In0.9375Al0.0625As0.375P0.625/InP on InP(001) was studied in HSE06 with spin–orbit coupling, where its conduction band offset ΔE$_c$ (positive if lower in the first layer) equals 0.093 eV, its valence band offset ΔE$_v$ (positive if lower in the second layer) equals 0.205 eV, its calculated bandgap of the first layer equals 1.086 eV and its calculated bandgap of the second layer equals 1.384 eV.